DFT results

| compound | method | result |
|---|---|---|
| boron diffusion via Si⁰-Si³⁺-O in the rough Si(001)/SiO₂ interface model (entry 19, d(Si-Si) = 2.35 Å, ∠Si-O-Si = 140°) | HSE06 (VASP, on relaxed structures) | final-state energy relative to the initial state of the hop 1.17 eV; diffusion barrier 2.26 eV |
| Σ27(115) grain boundary in Cu with C in hole 1 and S for its roomy atom and its tight atom taken out | r²SCAN (our DFT code, relaxing) | segregation energy per defect -0.652 eV; grain boundary energy 0.0415 J/m^2; excess volume Vex 1.72 angstrom; resistance-area product 0.7622 fΩ m² |
| S hopping along O-Si⁴⁺-CH2(for O) in amorphous SiO2, model E (around 31: Si-O-Si 120° and 120°) | r²SCAN (VASP, on a learned potential's structure) | formation energy E_f relative to the atom in bulk crystalline Si 0.904 eV; diffusion barrier 1.22 eV |
| Σ9(114) grain boundary in W with Si in hole 1 and C in hole 3, in a 2-fold cell | PET-MAD (a learned potential) | segregation energy per defect -1.40 eV; excess volume Vex 0.664 angstrom |
| O/Os(0001) at +8% strain | PET-MAD (a learned potential) | ΔE_ads(O, θ = 1/4 ML) -4.15 eV; adsorption energy E_ads of the O added between 1/4 and 1/2 ML -3.51 eV; incremental adsorption energy of O from 1/2 to 1 ML coverage -2.85 eV; ν⊥(O) at 1/4 ML 439 1/cm |
| SiH(NH₂) insertion into H₃Si-SH | MP2 (Psi4) | complex binding energy 16.36 kJ mol⁻¹; insertion barrier relative to separated reactants 23.43 kJ mol⁻¹; overall reaction energy -167.28 kJ mol⁻¹ |
| Si hopping along O-Si⁴⁺-O in amorphous SiO2, model A (around 79: Si-O-Si 137° and 138°) at +2.0% strain | r²SCAN (VASP, on a learned potential's structure) | final-state energy relative to the initial state of the hop -0.153 eV; diffusion barrier 2.05 eV |
| As for Si in plane 2 (site 1, with 4 Si as neighbours) at a contact of amorphous Ti0.33Si0.67 on Si, sample 2 | HSE06 with spin–orbit coupling | dopant segregation energy referenced to the bulk -1.04 eV; change in n-type Schottky barrier height -0.327 eV |
| O hopping along C(for Si²⁺)-Ge(for Si³⁺)-O at a Si(001)/SiO2 interface, model B (entry 16: Si-Si 2.32 Å, Si-O-Si 138°) at +2.0% strain with charge +1 | PET-MAD (a learned potential) | defect formation energy E_form (atom referenced to its energy in c-Si, reference host in the same charge state) 0.122 eV; final-state energy relative to the initial state of the hop 4.44 eV |
| Σ19(116) grain boundary in W with Cl in hole 1 and Cl in hole 3 and its tight atom taken out | PET-MAD (a learned potential) | segregation energy per defect -3.26 eV; grain boundary energy -0.985 J/m^2; excess volume Vex 1.50 angstrom |
| chemisorbed O on 1 ML Pd/Au(111) after dosing 3 L of O₂ at 200 K | kinetic Monte Carlo on BEEF-vdW (VASP) | O adatom coverage 0.056 ML |
| Ru (101̄3) grain boundary with substitutional S at both the loose and tight sites | PET-MAD (a learned potential) | segregation energy per defect -0.698 eV; excess volume Vex 1.09 angstrom |